First-principles data

NbMoS4 (space group P-6m2), +0.5% uniaxial strain along [11-20] | GFN1-xTB (tight binding) | volume: 17.1 A^3/atom
high quartz (SiO2), 5 GPa | GGA-PBE (remark: doubtful) | hole effective mass (harmonic mean over directions): 2.756 m_e
Mn2Co4GeSb (space group R-3m), -2% biaxial strain in the (0001) plane | LDA | lattice constant a: 3.968 Å | unit-cell edge length c: 20.26 Å | calculated density: 9.739 g/cm^3 | average nearest-neighbour interatomic distance: 2.417 Å | minimum first-shell distance around Ge: 2.398 Å | first-shell Ge bond distance (max.): 2.420 Å
tetragonal BaSrTiRuO6 (space group P4mm, tetragonal) | LAK | computed E_g: 0.00 eV
rhombohedral potassium tantalum sulfide (KTaS3) (space group R3m, rhombohedral) | GGA-PBEsol | E_form: -1.04 eV/atom
orthorhombic AuHO (space group Aem2, orthorhombic), (100) biaxial strain, ε = -2.4% | r2SCAN+D3(BJ) | computed E_g: 0.40 eV
monoclinic tantalum tungsten molybdenum phosphide (TaWMo2P4) (space group Cm, monoclinic) | SevenNet-0 (machine-learned potential) | E_form: -0.66 eV/atom
rhombohedral SnAl2GeO6 (space group R3, rhombohedral) | PBE+D3(BJ) | computed direct gap E_g,dir: 1.929 eV
triclinic Zr2N2O (space group P1, triclinic) | LDA | computed direct gap E_g,dir: 1.862 eV
rhombohedral Hg2Zn5S6Te (space group R3m, rhombohedral), (0001) biaxial strain, ε = +1% | GGA-PBEsol | strain energy per atom: 1.123 meV/atom | average in-plane stress (σ_xx + σ_yy)/2 (tensile > 0): 1.075 GPa
trigonal SbPbPO6 (space group P312, trigonal) | optB86b-vdW | hole effective mass (harmonic mean over directions): 0.690 m_e
cubic Sn2MgIn intermetallic (space group Fm-3m, cubic), in the Sn2AuIn lattice | GGA-PBE | average nearest-neighbour interatomic distance: 3.185 Å | avg. NN distance at the Mg site (8 neighbors): 3.185 Å
Cd10SSe9 (space group Cm) | HSE06@PBE | computed direct gap E_g,dir: 1.420 eV
In2TaNbP4Br4, two-dimensional (2D) nanosheet | HSE06@PBE (remark: doubtful) | CBM depth below vacuum: 5.31 eV
tetragonal lead hafnium ruthenium oxide (Pb2HfRuO6) (space group I4/m, tetragonal) | r²SCAN | computed E_g: 0.00 eV
In2CH2 (space group I-4m2), on the lattice of Y2CH2 | r²SCAN | computed direct gap E_g,dir: 1.104 eV
tetragonal cesium potassium fluoride (CsKF2) (space group P4/mmm, tetragonal) | PBE+D3 | volume: 24.2 A^3/atom
trigonal CO2 (space group P3_121, trigonal) | r2SCAN+D3(BJ)-ATM | energy difference ΔE with respect to the P6222 phase: -178.4 meV/atom
CoRhNiAl3 (space group P4mm) | PET-OMat-S (machine-learned potential) | E_form: -0.76 eV/atom
ZrCl (space group P63mc) | LDA | total DOS at the Fermi energy: 1.187 states/eV per atom | mean magnitude of the group velocity on the Fermi surface: 2.779 10⁵ m/s | energy difference ΔE with respect to the R-3m phase: 385.4 meV/atom
trigonal AgCuPt intermetallic (space group P3m1, trigonal) | EAM (force field) (remark: without LO-TO splitting) | highest phonon wavenumber at q = 0 (without LO–TO splitting): 207 cm^-1
rhombohedral zinc thallium gallium oxide (ZnTlGaO4) (space group R3m, rhombohedral), uniaxial ε_[11-20] = +2%, ε_⊥ = 0 | HSE03 | computed direct gap E_g,dir: 1.460 eV
CsMoH3 (space group Pm-3m) | LAK (remark: doubtful: it includes the strain energy of another functional's geometry) | E_form: 0.23 eV/atom
monoclinic In3GaP3Sb (space group Pm, monoclinic), [010] axis strained uniaxially by +1% | GGA-PBEsol | strain energy per atom: 0.612 meV/atom | σ (uniaxial, tension positive): 0.781 GPa
SnSi3Ge4 (space group P3m1), +0.5% biaxial strain in the (11-20) plane | GGA-PBEsol | relative change in the (11-20) interplanar spacing: -0.272 %
cubic calcium lanthanum tantalum oxide (CaLaTa2O6) (space group Fm-3m, cubic) | GGA-PBE | K_0: 190 GPa
InGaNb2S4Se4, two-dimensional (2D) nanosheet | PW91 (remark: doubtful) | CBM depth below vacuum: 5.39 eV
TiSiN2O (space group P21), +1.5% biaxial strain in the (001) plane | LDA | volume: 14.0 A^3/atom
Pb2ZrTiO6 (space group Pmm2), -4.5% uniaxial strain along [010] | SevenNet-0 (machine-learned potential) | volume: 14.8 A^3/atom
rhombohedral Hf2CSi (space group R-3m, rhombohedral), 2 GPa | LAK | volume: 15.5 A^3/atom
trigonal Hg4S3Se (space group P3m1, trigonal) | Stillinger-Weber (force field) | Hill-averaged shear modulus G_H: 22.69 GPa | aggregate Young's modulus Y (VRH): 60.86 GPa | c11: 96.07 GPa | c12: 50.38 GPa | c13: 45.44 GPa | c33: 100.3 GPa
monoclinic ZrPd3Si2Ge2 (space group Pm, monoclinic) | MACE-MPA-0 (machine-learned potential) | K_0: 104 GPa